{"compound": "elemental silicon-I", "system": "iron–gold defect pair (Fe_i–Au_Si), charge -1, spin 2, about Cs symmetry, nucleus: Si with 4 Si at 2.34 to 2.41 Å and 1 Fe at 2.57 Å, 2.57 Å from the atom with the most spin", "method": "PBEsol on HSE06 geometries", "remark": "the ground state is unsure; another electronic state than HSE06's; not a gapped ground state in this method; the isotropic part lacks core polarization", "²⁹Si isotropic hf coupling (Axx + Ayy + Azz)/3 [MHz]": -4.46, "²⁹Si anisotropic HFCC A_aniso (A∥ = A_iso + 2A_aniso) [MHz]": 1.09}
{"compound": "4H-carborundum", "system": "complex of a missing carbon atom and vanadium incorporated on the silicon sublattice, 4H polytype, charge +1, spin 1, on the hexagonal site of C and the hexagonal site of Si, about C3v symmetry, nucleus: Si with 4 C at 1.88 to 1.89 Å, 3.28 Å from the atom with the most spin, mean of 3 alike", "method": "r2SCAN on HSE06 geometries", "remark": "the isotropic part lacks core polarization", "²⁹Si isotropic hf coupling (Axx + Ayy + Azz)/3 [MHz]": -9.34, "²⁹Si anisotropic HFCC A_aniso (A∥ = A_iso + 2A_aniso) [MHz]": -0.72}
{"compound": "β-trisilicon tetranitride", "space_group": "P63/m, hexagonal", "system": "rhodium interstitial, charge +2, spin 1/2, about Ci symmetry, nucleus: Si with 4 N at 1.70 to 1.78 Å, 2.81 Å from the atom with the most spin, mean of 2 alike", "method": "DD-PBE0 on HSE06 geometries", "remark": "the isotropic part lacks core polarization", "²⁹Si isotropic hf coupling (Axx + Ayy + Azz)/3 [MHz]": -0.32, "²⁹Si anisotropic HFCC A_aniso (A∥ = A_iso + 2A_aniso) [MHz]": -0.72}
{"compound": "zircon-type hafnium(IV) silicate", "system": "vacancy–titanium defect pair (v_O–Ti_Hf), charge +1, spin 1/2, about Cs symmetry, nucleus: Si with 4 O at 1.63 to 1.65 Å, 3.56 Å from the atom with the most spin", "method": "PBEsol on HSE06 geometries", "remark": "the isotropic part lacks core polarization", "²⁹Si isotropic hf coupling (Axx + Ayy + Azz)/3 [MHz]": -16.3, "²⁹Si anisotropic HFCC A_aniso (A∥ = A_iso + 2A_aniso) [MHz]": -0.72}
{"compound": "zinc-blende Si0.5Ge0.5", "system": "silver incorporated on the silicon sublattice, an ordered alloy, charge 0, spin 1/2, about Cs symmetry, nucleus: Si with 4 Ge at 2.37 to 2.41 Å, 2.37 Å from the atom with the most spin, mean of 2 alike", "method": "hybrid DFT (HSE06)", "remark": "not the lowest state that a search found; not HSE06's ground state; may be spin-contaminated; sensitive to the k-mesh; rough, as it's sensitive to the k-mesh; the isotropic part lacks core polarization", "²⁹Si isotropic hf coupling (Axx + Ayy + Azz)/3 [MHz]": -6.29, "²⁹Si anisotropic HFCC A_aniso (A∥ = A_iso + 2A_aniso) [MHz]": -4.16}